Simulation summary

Q: What does r2SCAN give for a Si antisite on the C site paired with Sc at the Si position in 4H-silicon carbide (4H polytype, charge 0, C3v symmetry, atom: the defect's Si, with 3 Si and 1 Sc as neighbours)?
A: The highest single-atom vibrational wavenumber with all other atoms frozen is 480 cm⁻¹, the single-atom vibrational frequency along the axis of intermediate stiffness with all other atoms frozen is 479 cm⁻¹ and the lowest principal Einstein frequency of the atom with the rest of the lattice held fixed is 394 cm⁻¹.

Task: estimate the r2SCAN result for Hf on Si's site next to Mg on Si's site in β-Si3N4 (P63/m) (charge 0, C1 symmetry, atom: the defect's Mg, with 4 N as neighbours).
Answer: highest single-atom vibrational wavenumber with all other atoms frozen 525 cm⁻¹, single-atom vibrational frequency along the axis of intermediate stiffness with all other atoms frozen 460 cm⁻¹ and lowest principal Einstein frequency of the atom with the rest of the lattice held fixed 347 cm⁻¹